Simulation summary

Al8Mo3 (C2/m), gallium-on-aluminum substitution (Ga(Al)) (site 4 of 4), 1 in 24 / SOGGA11 (remark: doubtful: it includes the strain energy of another functional's geometry) / substitution energy 0.31 eV
Ag4Sn (I4/m), (101) surface, 10.6 Å film / rev-vdW-DF2 / density of states N(E) averaged over approximately EF ± 0.2 eV 0.302 states/eV per atom
SnSi3O8 (P3m1) / MS2 / direction-averaged hole mass mh (harmonic mean) 2.173 m_0
ZnPd3Sr2Si4 (P-4m2) / HISS / density of states N(E) averaged over approximately EF ± 0.4 eV 0.309 states/eV per atom
Cu7Al6 (R-3m) / PET-OMat-S (machine-learned potential) / ΔEf -0.15 eV/atom
CrSrLiF6 (P312), neutral chromium interstitial (Cr(i)), 27-atom cell, from the pure elements / MS-B86bl (remark: doubtful: it includes the strain energy of another functional's geometry) / formation enthalpy 3.46 eV
Pd3Pt5 (R-3m), nickel-on-palladium substitution (Ni(Pd)), 1 in 12 / MACE-MPA-0 (machine-learned potential) / substitution energy -0.07 eV
Cd2SSe (R3m), neutral cadmium vacancy (V(Cd)) (site 2 of 8), 48-atom cell / PBEsol (remark: doubtful) / net magnetic moment of the simulation cell (spin only) 0.181 μB / largest local magnetic moment (spin contribution) 0.030 μB
V2NbTaO6 (R3) / PBEsol / density of states N(E) averaged over approximately EF ± 0.4 eV 0.431 states/eV per atom / spin polarization around the Fermi energy -3.85 % / largest local magnetic moment (spin contribution) 1.470 μB
In3S4 (I4_1/amd), gallium-on-indium substitution (Ga(In)) (6-fold site), 1 in 12 / rev-vdW-DF2 (remark: doubtful: it includes the strain energy of another functional's geometry) / substitution energy 0.03 eV
(11-20)-oriented CuKTe surface (P6_3/mmc), 4.4 Å film / PBEsol / surface formation energy 0.36 J/m²
Al2GaPdLa, thin (100)-oriented layer, about 9 Å thick ({100} on the underlying tetragonal axes), with Tl for the outermost Al / PBEsol / ⟨dNN⟩ 2.674 Å / geometric thickness (center to center of the outermost atoms) 8.121 Å / substituent–host nearest-neighbor distance in the film 2.763 Å